amorphous Al$_2$O$_3$/amorphous In$_3$GaZn$_2$O$_8$ heterostructure, O vacancy (charge 0; 1.1 Å into the amorphous In3GaZn2O8 from the interface; nearest its centre are Ga at 1.8 Å, In at 1.9 Å and O at 2.7 Å) in a stack by PBEsol on HSE06 geometries (remark: atoms' shifts narrowly missed their lab check; one small model of the interface; includes a wider rearrangement of the stack; atoms move off their sites) => initial-state Ga 2p binding-energy shift caused by the defect (one atom 1.8 Å from the defect's centre) 0.18 eV, initial-state In 3d binding-energy shift caused by the defect (one atom 1.9 Å from the defect's centre) 0.17 eV, initial-state O 1s binding-energy shift caused by the defect (one atom 2.7 Å from the defect's centre) 0.06 eV, initial-state O 1s binding-energy shift caused by the defect (one atom 2.9 Å from the defect's centre, the 3rd highest in value of 3 sorts there) -0.09 eV, initial-state O 1s binding-energy shift caused by the defect (one atom 2.9 Å from the defect's centre, the 2nd highest in value of 3 sorts there) 0.00 eV, initial-state O 1s binding-energy shift caused by the defect (one atom 2.9 Å from the defect's centre, the highest in value of 3 sorts there) 0.26 eV
SiO$_2$-on-GaN heterostructure with (1$\bar{1}$00) substrate orientation, N vacancy (charge -1; 4.4 Å into the GaN from the interface; nearest its centre are Ga at 1.8 Å, Ga at 1.8 Å and Ga at 1.8 Å) in a stack by PBEsol on HSE06 geometries (remark: atoms' shifts narrowly missed their lab check; one small model of the interface) => initial-state Ga 2p binding-energy shift caused by the defect (mean over 2 atoms 1.8 Å from the defect's centre, the lower in value of 2 sorts there) -0.40 eV, initial-state Ga 2p binding-energy shift caused by the defect (one atom 1.8 Å from the defect's centre, the higher in value of 2 sorts there) -0.34 eV, initial-state Ga 2p binding-energy shift caused by the defect (one atom 1.9 Å from the defect's centre) -0.39 eV, initial-state N 1s binding-energy shift caused by the defect (one atom 2.9 Å from the defect's centre) -0.27 eV, initial-state N 1s binding-energy shift caused by the defect (mean over 2 atoms 3.0 Å from the defect's centre) -0.27 eV, initial-state N 1s binding-energy shift caused by the defect (mean over 2 atoms 3.1 Å from the defect's centre) -0.36 eV
Al$_2$O$_3$-on-In$_{0.5}$Ga$_{0.5}$As heterostructure with (110) substrate orientation, As dangling bond (backed by two Ga and one In) with added F (charge -2; 1.7 Å into the In0.5Ga0.5As from the interface; nearest its centre are Ga at 1.5 Å, As at 1.6 Å and F at 1.6 Å) in a stack by PBEsol on HSE06 geometries (remark: atoms' shifts narrowly missed their lab check; one small model of the interface; the alloy is an ordered stand-in; the passivant doesn't stay bonded at the defect; the defect has rebonded away from its first site) => initial-state Ga 2p binding-energy shift caused by the defect (one atom 1.5 Å from the defect's centre) -1.09 eV, initial-state As 3d binding-energy shift caused by the defect (one atom 1.6 Å from the defect's centre) -1.06 eV, initial-state In 3d binding-energy shift caused by the defect (one atom 2.0 Å from the defect's centre) -0.68 eV, initial-state As 3d binding-energy shift caused by the defect (one atom 3.4 Å from the defect's centre, the lower in value of 2 sorts there) -0.62 eV, initial-state As 3d binding-energy shift caused by the defect (mean over 2 atoms 3.4 Å from the defect's centre, the higher in value of 2 sorts there) -0.51 eV, initial-state As 3d binding-energy shift caused by the defect (one atom 3.5 Å from the defect's centre) -0.56 eV